{"formula": "NbW2CN2", "sg": "#5", "xc": "GGA-PBEsol", "cell parameter a [Å]": 6.354, "unit cell dimension b [Å]": 5.019, "c [Å]": 4.063}
{"formula": "VSnO4(1 0 0) surface", "sg": "#65", "case": "film thickness 9.7 Å", "xc": "GGA-PBEsol", "E_vac − EF [eV]": 6.7}
{"formula": "PbSn(1 0 0) surface", "sg": "#51", "case": "film thickness 4.7 Å", "xc": "PBE+SOC", "E_vac − EF [eV]": 4.0}
{"formula": "NbW4", "sg": "R-3m", "xc": "GGA-PBEsol", "mean density of states in a window of roughly ±0.4 eV centred on EF [states/eV per atom]": 0.417}
{"formula": "GaAlN2", "sg": "#8", "case": "Cd-for-Al substitution (site 2 of 3), substituted fraction x = 1/9", "xc": "GGA-PBEsol", "cell parameter a [Å]": 11.69, "unit cell dimension b [Å]": 3.167, "c [Å]": 7.517, "avg. dopant–NN distance (4 neighbors) [Å]": 2.165, "volume change per atom [%]": 2.406}
{"formula": "Hg2AsI", "sg": "R3m", "case": "(11-20) surface, 8.9 Å film", "xc": "AM05", "remark": "doubtful: it includes the strain energy of another functional's geometry", "surface energy γ [J m-2]": 0.0}
{"formula": "ScAlO3", "sg": "#161", "xc": "rSCAN", "remark": "doubtful: it includes the strain energy of another functional's geometry", "formation energy from the elements [eV/atom]": -3.6}
{"formula": "KCdCl3(0 1 0) surface", "sg": "#62", "case": "film thickness 6.1 Å", "xc": "HSE", "calculated Eg^dir [eV]": 4.938}
{"formula": "TiVO4", "sg": "#119", "xc": "GGA-PBE", "mean density of states in a window of roughly ±0.4 eV centred on EF [states/eV per atom]": 0.431, "spin polarization ratio near the Fermi energy [%]": 91.43, "maximum site-projected spin moment [μB]": 0.925}
{"formula": "Ba2Mn3As2O2", "sg": "#119", "case": "Ge-for-As substitution, substituted fraction x = 1/8", "xc": "GGA-PBEsol", "substitutional energy [eV]": 0.9}
{"formula": "IrPtAg2", "sg": "Pmm2", "xc": "revPBE", "remark": "doubtful", "mean density of states in a window of roughly ±0.4 eV centred on EF [states/eV per atom]": 0.798}
{"formula": "Al3InAs4", "sg": "P-43m", "xc": "GGA-PBE", "transverse elastic wave velocity in the polycrystal [km s⁻¹]": 2.929, "θD from elastic constants [K]": 332.0}
{"formula": "WMo", "sg": "#12", "case": "neutral missing Mo atom (next to 4 Mo and 4 W), 24-atom cell, Mo-rich growth conditions", "xc": "r²SCAN", "ΔEf [eV]": 3.5}
{"formula": "Ta2W2Mo", "sg": "Fmm2", "case": "(010) surface, 9.1 Å film", "xc": "GGA-PBE", "E_vac − EF [eV]": 4.8}
{"formula": "MgZnSi2O6", "sg": "#146", "case": "Ag-for-Zn substitution, substituted fraction x = 1/4", "xc": "GGA-PBEsol", "total spin moment ms of the cell [μB]": 0.999, "maximum site-projected spin moment [μB]": 0.425}
{"formula": "CaMgF4(0 1 0) surface", "sg": "#65", "case": "film thickness 3.6 Å", "xc": "GGA-PBE", "surface energy γ [J m-2]": 0.7}
{"formula": "In2Ga2SbAsBi2", "sg": "R3m", "xc": "PET-OMAD-S (machine-learned potential)", "C44 [GPa]": 16.71, "maximum zone-centre vibrational frequency of the computational cell [cm⁻¹]": 225.5, "mixing enthalpy with respect to R3m InGaSbBi and R3m InGaAsBi [meV per atom]": 5.379}
{"formula": "TiSiO4(1 1 0) surface", "sg": "#109", "case": "film thickness 6.6 Å", "xc": "GGA-PBE", "calculated VBM–CBM gap [eV]": 2.1}
{"formula": "TiPdPt2Si3Ge", "sg": "Pm", "xc": "r²SCAN", "calculated VBM–CBM gap [eV]": 0.0}
{"formula": "Ag9In2Sn", "sg": "#10", "case": "neutral interstitial Sn, pure-element reservoirs, 24-atom supercell", "xc": "PET-OMAD-S (machine-learned potential)", "ΔEf [eV]": 2.4}
{"formula": "Ti4NbN5(1 0 0) surface", "sg": "#87", "case": "film thickness 10.2 Å", "xc": "r²SCAN", "E_vac − EF [eV]": 2.9}
{"formula": "HfGeO4(1 0 0) surface", "sg": "#65", "case": "film thickness 9.9 Å", "xc": "PW91", "electron affinity (EA) [eV]": 7.2}
{"formula": "BiSbTe3", "sg": "#12", "xc": "PBE+D3(BJ)", "cell parameter a [Å]": 20.16, "unit cell dimension b [Å]": 4.320, "c [Å]": 7.497, "mass density [g/cm³]": 7.314, "mean nearest-neighbour distance [Å]": 3.043, "cell angle beta (conventional cell) [degrees]": 97.04}
{"formula": "In3Al2N5", "sg": "R3m", "case": "Pb substituting for In (site 2 of 3), 1 in 12", "xc": "r2SCAN+rVV10", "substitutional energy [eV]": 2.5}
{"formula": "HfTiO4", "sg": "#12", "xc": "MACE-MPA-0 (machine-learned potential)", "atomic volume [Å^3/atom]": 13}
{"formula": "In2AlGaO6", "sg": "#146", "xc": "r2SCANh", "calculated VBM–CBM gap [eV]": 3.7}
{"formula": "Ca2Ge", "sg": "#139", "case": "biaxially strained by +1.5% in the (001) plane", "xc": "GGA-PBE", "calculated widest band gap in the vicinity of the Fermi level [eV]": 0.556, "calculated E_LUMO − E_HOMO [eV]": 0.556}
{"formula": "Cd3Hg2S3Se2", "sg": "R3m", "case": "(11-20) surface, 6.4 Å film", "xc": "r²SCAN", "valence band maximum below the vacuum level [eV]": 5.8}
{"formula": "BiSbS2Br2", "sg": "Pmn21", "xc": "PBE+D3", "direction-averaged hole mass mh (harmonic mean) [m_0]": 0.890}
{"formula": "WP2(1 0 0) surface", "sg": "#12", "case": "film thickness 14.9 Å", "xc": "GGA-PBE", "mean nearest-neighbour distance [Å]": 2.418, "film thickness (nucleus to nucleus) [Å]": 13.24, "shortest interatomic distance d_min [Å]": 2.219}
{"formula": "NiZnGa2(10-10) surface", "sg": "#164", "case": "film thickness 6.7 Å", "xc": "GGA-PBEsol", "E_vac − EF [eV]": 4.2}
{"formula": "CdCl2", "case": "Br-for-Cl substitution in a sheet, substituted fraction x = 1/24", "xc": "GGA-PBEsol", "valence band maximum below the vacuum level [eV]": 7.8}